Simulation summary

Within r²SCAN+rVV10, a surface Al atom (bonded to 5 O, and to Cl of the adsorbate; 1.7 Å below the adsorbate-free surface's top heavy atom; one of 2 alike) beside the adsorbed product of the step O-H* + HfCl4 → O-HfCl3* + HCl on (1-102) face of alpha-phase Al2O3, hydroxylated to 4.1 terminally bound and 4.1 bridge-bonded OH per nm² (θ = 0.82 nm⁻²) (remark: the product may have lower forms) is found to have a smallest bonded Al–O distance of 1.77 Å, a d_max(Al–O) of 1.99 Å and an Al–Cl bond length to the adsorbate of 2.39 Å.